optB88-vdW predicts that MgHg3S2Te2 in R3m (+2% biaxial strain in the (0001) plane) has a lowest optical phonon at the zone centre (negative if imaginary) of 15.18 cm⁻¹.
HSE06 predicts that orthorhombic MnPd2 in Immm (remark: not the ground state) has a lowest optical phonon at the zone centre (negative if imaginary) of 118.0 cm⁻¹.
PBEsol gives tetragonal Sc2HfAlN in P4/mmm a lowest optical phonon at the zone centre (negative if imaginary) of 176.2 cm⁻¹, a resistivity from phonons at 300 K (in the basal plane) of 22.51 μΩ cm, a resistivity from phonons at 300 K (along c) of 23.66 μΩ cm, an electron-phonon coupling constant λ of 0.306 and an electrons' mean free path at 300 K of 6.469 nm.
PET-OMat-S (machine-learned potential) predicts that monoclinic Ga5P2AsBi2 in C2 has a lowest optical phonon at the zone centre (negative if imaginary) of 60.06 cm⁻¹.
optB88-vdW predicts that monoclinic BiSbSe2Te in P2_1/m (at a pressure of 3 GPa) has a lowest optical phonon at the zone centre (negative if imaginary) of 39.12 cm⁻¹.
PET-OMat-S+D3(BJ) (machine-learned potential) gives trigonal ordered Mg0.125Cd0.25Zn0.625S in P3m1 a lowest optical phonon at the zone centre (negative if imaginary) of 24.38 cm⁻¹, a mean lattice thermal conductivity at 300 K of 8.043 W/(m K), a lattice thermal conductivity across the c axis at 300 K of 9.074 W/(m K), a lattice thermal conductivity along the c axis at 300 K of 5.982 W/(m K) and a mean lattice thermal conductivity at 300 K with a single isotope of each element of 8.427 W/(m K).
rVV10 predicts that ZrS2 in R-3m (+0.5% biaxial strain in the (0001) plane) has a lowest optical phonon at the zone centre (negative if imaginary) of 20.09 cm⁻¹.
PBEsol gives MnPt5 in Cmmm a lowest optical phonon at the zone centre (negative if imaginary) of 98.36 cm⁻¹.
PET-OMat-S (machine-learned potential) predicts that orthorhombic In2AlAs2Bi in Imm2 (remark: metallic, and in good metals electrons carry most of the heat; the lattice part leaves out scattering by electrons, so may be too high) has a lowest optical phonon at the zone centre (negative if imaginary) of 36.60 cm⁻¹, a mean lattice thermal conductivity at 300 K of 5.619 W/(m K) and a mean lattice thermal conductivity at 300 K with a single isotope of each element of 5.622 W/(m K).
PBEsol gives orthorhombic ordered Cd0.2Mg0.8S0.4Se0.6 in Imm2 a lowest optical phonon at the zone centre (negative if imaginary) of 41.27 cm⁻¹.
r2SCAN gives tetragonal ordered W0.5Mo0.5Pt in P4/mmm a lowest optical phonon at the zone centre (negative if imaginary) of 91.37 cm⁻¹.
PET-OMAD-S (machine-learned potential) predicts that HfTiAg in P4/nmm has a lowest optical phonon at the zone centre (negative if imaginary) of 71.90 cm⁻¹.